Simulation summary

Formula	System	Method	Remark	Result
reaction Co(EtCp)2(g) + Al(C2H5)3(g) → CoAl(s) + 2 cyclo[C(CHCH3)CHCHCHCH](g) + 2 C2H4(g) + C2H6(g) + 3/2 H2(g)	-	rev-vdW-DF2	this method missed its lab check, putting depositions too far uphill	reaction energy (electronic) 1.82 eV; free energy change of the reaction at 200 °C, 1 bar of each gas -1.55 eV; free energy change of the reaction at 300 °C, 1 bar of each gas -2.15 eV; free energy change of the reaction at 400 °C, 1 bar of each gas -2.75 eV
reaction 2 NH2* → NH3* + NH* on N-terminated ε-TaN(10-11)	-	RPBE//rev-vdW-DF2	-	E_TS − E_IS, with the reactants adsorbed separately as the initial state 1.37 eV
4-formula-unit SrTiO3 perovskite supercell with 1 Hf substituted for Ti	(111) film clamped to the lattice of SrRuO3, space group P1, pseudocubic axes a ≤ b ≤ c, single domain at 0 K and fixed strain	PBEsol	the same calculation in r2SCAN+rVV10 missed its lab check; functionals disagree over twofold along one direction; for one orientation of the dopants; the cell is polar, so this may be a frozen ferroelectric's response; omits the quantum motion that keeps real SrTiO3 non-polar	smallest principal value of the zero-frequency dielectric tensor 53.5; intermediate principal value of the static permittivity tensor 165; static relative permittivity ε_r (maximum principal value) 191
a-In-Ga-O (cation ratio In:Ga = 3:1)	O atom (bonded to 2 In and 1 Ga; 2.67 Å from the defect) at an O vacancy holding one H (charge -1; as H on metal; the missing O was bonded to 3 In and 1 Ga; nearest metals Ga at 1.3 Å, In at 1.7 Å, In at 2.6 Å, In at 2.6 Å and In at 3.7 Å)	HSE06 on r2SCAN geometries	such values missed their lab check; a learned potential made the glass; metals trap two of the electrons, and in HSE06 such forms are almost never as stable as charge +1	C_Q(¹⁷O) 5.79 MHz